First-principles data

HfNb6Mo2, (001) film, about 9 Å thick (on the ordered crystal's own axes) by DFT-LDA -> electronic DOS in a window of about ±0.2 eV centered on the Fermi energy 1.030 states/eV per atom
(1 1 0) monoclinic Co2Pt2Ni7 surface (C2/m), film 9.7 angstroms in thickness by HSE -> electronic DOS in a window of about ±0.2 eV centered on the Fermi energy 0.197 states/eV per atom, spin polarization near EF 6.97 %, highest spin moment of any atom 2.306 Bohr magnetons
Pd2Au4In3, (001) film, about 8 Å thick (on the ordered crystal's own axes), with Sn for the outermost In by GGA-PBEsol -> electronic DOS in a window of about ±0.2 eV centered on the Fermi energy 0.354 states/eV per atom
TiPd2Au4 (C2/m), (100) surface, 9.0 Å film by mBEEF -> electronic DOS in a window of about ±0.2 eV centered on the Fermi energy 0.550 states/eV per atom
LuCuAs2 (P4/nmm) by vdW-DF -> electronic DOS in a window of about ±0.2 eV centered on the Fermi energy 0.198 states/eV per atom
(0001) trigonal Mg7In2 surface (P-31m), film 7.8 angstroms in thickness by r²SCAN -> electronic DOS in a window of about ±0.2 eV centered on the Fermi energy 0.503 states/eV per atom
(1 0 0) monoclinic Sc2Co2Si surface (C2/c), film 12.7 angstroms in thickness by r²SCAN+rVV10 -> electronic DOS in a window of about ±0.2 eV centered on the Fermi energy 0.879 states/eV per atom
PdAl2, (110) film, about 15 Å thick, with Cd for the outermost Al by optB86b-vdW (remark: doubtful) -> electronic DOS in a window of about ±0.2 eV centered on the Fermi energy 0.424 states/eV per atom
UPtAl (P-62m), (10-10) surface, 17.8 Å film by GGA-PBEsol -> electronic DOS in a window of about ±0.2 eV centered on the Fermi energy 1.936 states/eV per atom, spin polarization near EF 67.94 %, highest spin moment of any atom 2.211 Bohr magnetons
(0 0 1) tetragonal TiPd8 surface (I4/mmm), film 3.9 angstroms in thickness by r²SCAN (remark: doubtful) -> electronic DOS in a window of about ±0.2 eV centered on the Fermi energy 1.057 states/eV per atom
(1 1 0) tetragonal Fe2PtPdNi2 surface (P4/mmm), film 7.4 angstroms in thickness by GGA-PBEsol -> electronic DOS in a window of about ±0.2 eV centered on the Fermi energy 1.052 states/eV per atom, spin polarization near EF -65.10 %, highest spin moment of any atom 3.045 Bohr magnetons
(0 0 1) monoclinic La2NiAu2 surface (C2/m), film 10.5 angstroms in thickness by GGA-PBEsol -> electronic DOS in a window of about ±0.2 eV centered on the Fermi energy 0.850 states/eV per atom